monoclinic Be2 Te3 Zn1 in Cc by Boltzmann equation in r2SCAN -> Wigner coherence term as a fraction of the total lattice thermal conductivity at 300 K (r2SCAN, Boltzmann transport) 0.59 %, ratio of maximum to minimum directional lattice thermal conductivity at 300 K from the Boltzmann transport equation with the r2SCAN functional 1.16, minimum principal component of κ$_{ph}$(300 K) from the BTE at the r²SCAN level 16.04 W m-1 K-1, mean phonon Γ/ω (r2SCAN, 300 K) 0.5 %, orientationally averaged κ$_{lat}$ at 300 K from r2SCAN 17.45 W m-1 K-1
tetragonal Rh3 Ti4 in I4/mmm, (110) face by r2SCAN meta-GGA -> vacuum work function 4.15 eV
cubic Co2 Si1 Zn1 in Fm$\bar{3}$m by r2SCAN meta-GGA -> shear elastic modulus 100 GPa, modulus of elasticity in tension 260 GPa
rhombohedral Gd1 K1 Te2 in R$\bar{3}$m by r2SCAN meta-GGA -> formation energy per atom -1.65 eV atom⁻¹
orthorhombic Ni1 Pd2 Te2 in Ibam by Ziman's formula (on r2SCAN's electron-phonon coupling, with PBEsol's spin-orbit correction) -> temperature coefficient of the phonon-limited resistivity at 300 K (r2SCAN, with any spin-orbit correction) 0.346 % per K
orthorhombic Hf1 O4 Sr2 in Pbam by r2SCAN meta-GGA -> calculated direct band gap 3.96 eV
monoclinic Mg1 O32 Si16 in P2/m by r2SCAN meta-GGA -> bulk modulus K 20 GPa
cubic ordered Ga$_{0.25}$Al$_{0.75}$P in P$\bar{4}$3m by time-dependent r2SCAN -> position of the main maximum of −Im(1/ε) in TD-DFT 16.6 eV
monoclinic Ca2 Mo1 O6 Ta1 in P2$_{1}$/c by r2SCAN meta-GGA -> shear elastic modulus 88 GPa, modulus of elasticity in tension 227 GPa
cubic Co16 Ge7 Zr6 in Fm$\bar{3}$m by r2SCAN+DMFT at 600 K with a fixed double counting (remark: with mostly assumed scattering) -> paramagnetic-state electron thermal conductivity at 600 K from dynamical mean-field theory 8.8 W m-1 K-1
monoclinic As1 In1 Te3 in P2$_{1}$/m by r2SCAN+rVV10 -> shear elastic modulus 17 GPa, modulus of elasticity in tension 43 GPa
tetragonal ordered Mg$_{0.25}$Hg$_{0.25}$Cd$_{0.5}$Te in I$\bar{4}$2m, temperature: 600, bands: hse06, doping: 19 by Boltzmann transport at a constant relaxation time (r2SCAN's bands fitted to HSE06's, with spin-orbit coupling) -> S (n$_{e}$ = 10¹⁹ cm⁻³, T = 600 K, constant τ) -135 μV/K, conductivity mass of electrons (n = 10¹⁹ cm⁻³, T = 600 K) 0.15 m0, electron Fermi-surface complexity factor (carrier density 10¹⁹ cm⁻³, T = 600 K) 0.8, maximum n-type power factor at 600 K (τ = 10 fs) 3.5 μW/(cm K²), (S²σ)_max for electron doping along the highest-PF axis (CRTA, τ = 10 fs, T = 600 K) 3.6 μW/(cm K²), ratio of the maximum n-type power factor along the best axis to the worst-axis power factor at the same carrier concentration and 600 K 1.1
rhombohedral ordered MgTe$_{0.25}$Se$_{0.75}$ in R3m by HSE06 hybrid DFT -> calculated direct band gap 2.43 eV
tetragonal Cu1 In1 Mn1 Se3 in P$\bar{4}$ by r2SCAN+rVV10 -> net magnetization 0.00 μB/atom
monoclinic Mn1 O8 P2 Sn1 in P2$_{1}$/m by r2SCAN+U -> max. atomic moment 4.17 μB, μ$_{0M}$ 0.00 T, energy of the lowest non-ferromagnetic order relative to the ferromagnetic state -3 meV per magnetic atom
monoclinic S1 Sb4 Sc5 in C2/m by Meep, on r2SCAN -> wire-grid extinction ratio (ER) at λ = 365 nm 28.0 dB, wire-grid polarizer transmittance at 365 nm 65 %